When the etch step (*O)SiF3 + HCl(g) + NH3(g) → *OH + NH3(g) + SiClF3(g) (HCl breaking the last Si-O back bond, with NH3 as the proton's relay; once the site has reacted with 2 HF) on α-cristobalite SiO2(101) with 4.9 single silanols per nm² (1.63 nm² cell) is calculated with rev-vdW-DF2//r²SCAN+rVV10 (remark: r2SCAN+rVV10 missed its lab check on barriers; a better way to the gas may need less; a higher saddle may lie on the way; a proton is already shared or passed in the adsorbed state; the saddle covers only a later part of the step), the overall barrier (largest rise from any state to a later one, desorption included) is 2.41 eV.